DFT results

compound  space group  case  theory  remark  result
clean silicon (111) surface with its 2×2 adatom–rest-atom reconstruction  -  surface Si atom (bonded to 3 Si; 1.1 Å below the adsorbate-free surface's top heavy atom) beside intact adsorbed acetic acid, 0.65 nm⁻² coverage  r2SCAN+rVV10  the real surface's full reconstruction is left out; at best metastable, as a reacted form is lower; a bond of the surface opens  smallest bonded Si–Si distance 2.33 Å; d_max(Si–Si) 2.38 Å
ordered Hf0.5Zr0.5O2  P2_1  Pd interstitial, ordered alloy  r2SCAN with HSE06 band edges  a lower state may be missing; less sure for a partly filled d or f shell; a charge may not be stable; the host's gap may be too narrow  E(2+/3+) - E_VBM 1.24 eV; E_CBM - E(2+/3+) 4.47 eV; E(3-/2-) - E_VBM 5.01 eV; E_CBM - E(3-/2-) 0.69 eV; E(4-/3-) - E_VBM 5.14 eV; E_CBM - E(4-/3-) 0.57 eV
C  Fd-3m  Ti on C's site, net spin 1 μB at charge +1 and 0 μB at charge 0  HISS  such values missed their lab check  relaxation energy in charge state +1, from the equilibrium geometry of charge state 0 0.31 eV; Huang–Rhys factor S for relaxation in charge state +1 from the geometry of charge state 0 4.1; effective vibrational quantum ħΩ at charge +1 along the generalized coordinate Q between charge states +1 and 0 76 meV; relaxation energy in charge state 0, from the equilibrium geometry of charge state +1 0.33 eV; Huang–Rhys factor S for relaxation in charge state 0 from the geometry of charge state +1 4.1; effective vibrational quantum ħΩ at charge 0 along the generalized coordinate Q between charge states +1 and 0 82 meV
silicon–oxygen bond rupture by F⁻ in water for the SiF3–OSn(OH)3 cluster representing tin silicate  -  3 extra explicit H2O, [etchant] = 1 M, associative pathway  ωB97M-V/C-PCM//B3LYP-D4  this method missed its lab check; the metal has fewer neighbors than in many solids, so may react far more easily than its film; the metal may hold too few waters; forms with a further bridge, which can be much lower, were left out  Gibbs free energy barrier at 25 °C (largest rise from the reactants or any preceding minimum) 32.4 kJ mol⁻¹; decadic logarithm of the Eyring–Polanyi rate per bond in s⁻¹ at 25 °C with etchant at 1 mol dm⁻³ 7.1
rupture of the Si–N linkage of Si(CH2SiH3)(OH)2-NHSiH3 (a molecular model of SiCN) on attack by HF together with H3PO4 in water  -  associative mechanism, 3 additional explicit waters, preformed etchant complex at 1 mol/L  PBE0-D3(BJ)/SMD//B3LYP-D4  this method missed its lab check; ωB97M-V's Si-N barriers are far below those from measured etch rates  Gibbs free energy barrier at 25 °C (largest rise from the reactants or any preceding minimum) 45.2 kJ mol⁻¹; decadic logarithm of the Eyring–Polanyi rate per bond in s⁻¹ at 25 °C with the pre-formed etchant complex at 1 mol dm⁻³ 4.9
MoSi2  I4/mmm  vanadium interstitial migration  r2SCAN  not checked against measurements; may not be converged with the cell's size  solution energy at the highest saddle point, relative to bulk V 6.72 eV
Co(CO)4 adsorbed on Al/Co-terminated CoAl(110) precovered with 4.4 H per nm²  -  0.91 nm² cell  RPBE//rev-vdW-DF2  the same calculation in rev-vdW-DF2 missed its lab check on clean surfaces; it may split as it lands  E_ads (negative if bound) -2.29 eV
Pt(111) (clean surface)  -  ordered monolayer of the phosphonic acid C2H7O3P (R-PO(OH)2 → RPO3H* + ½ H2, R = ethyl), molecules packed at 3.75 per nm², 1 to a cell  rev-vdW-DF2  -  average number of bonds to the surface 2 per molecule; bond length ⟨r(O_mol–Pt_surf)⟩ 2.17 Å
amorphous In-Ga-Zn-O (In:Ga:Zn = 2:2:1)  -  mean spectrum of 8 random O atoms, pristine, quenched model 8, 1 eV broadening, energies calibrated against the measured ZnO peak  r2SCAN with a full core hole  not checked against measurements; a learned potential made the glass  maximum cross-section σ_max of the 1st of 2 O K-edge absorption peaks 0.92 Mb; σ_abs at O K-edge peak 2 of 2 0.91 Mb
Sb in place of one Ni atom 5.0 Å below the Ni/Si-terminated NiSi(010) surface  -  axes b < a < c  BEEF-vdW on rescaled rev-vdW-DF2 geometries  the same calculation in rev-vdW-DF2 missed its lab check on pure metals  substitution energy of Sb for Ni (Sb referenced to gas-phase SbH3 minus 3/2 H2, Ni to ferromagnetic bulk Ni) 3.07 eV
complex of ReHF5 with AlH2F formed when ReF6 and AlH3 exchange ligands in the gas phase  -  S = 1/2  PW6B95-D3(BJ)//ωB97X-D3(BJ)  not checked against measurements; strong spin-orbit coupling is left out  relative enthalpy at 298 K (vs. separated reactants) -218.0 kJ mol⁻¹
reaction Ir(C2H4)2(acac)* → Ir(C2H4)2* + acac* on Ir(111) precovered with 2.5 acac per nm²  -  1.61 nm² cell, acac: acetylacetonate  harmonic transition-state theory on RPBE//rev-vdW-DF2  the barrier may be far too high, as the path may not begin at the reactant's lowest pose; may be too fast, as any rise to the separated fragments isn't counted; the reactant is unbound in this method, so this means little  log10(kf/s⁻¹) at 200 °C -34.4; log10(kf/s⁻¹) at 300 °C -26.8; log10(kf/s⁻¹) at 400 °C -21.4